We ran r²SCAN on near-interface N_Si in the SiO2/Si(001) system (1.4 Å into Si from interface 2, 4-fold Si-coordinated site) (remark: one site in one model; the same calculation in HSE06 missed its lab check) and found that its (0/-1) charge transition level above the Si VBM is 0.72 eV.
We ran HSE06 on a Si dangling bond (backed by two Si and one O) with added O near the interface of HfO2/SiO2 on Si(001) (distance from interface 1 0.6 Å, within Si, upper (001) face adjoining SiO2) (remark: one site in one model; a lower structure may be missing; the passivant also bonds to other atoms; the defect moves or rebonds away from this site; this method missed its lab check) and found that its (+1/-1) charge transition level above the Si VBM is 0.89 eV.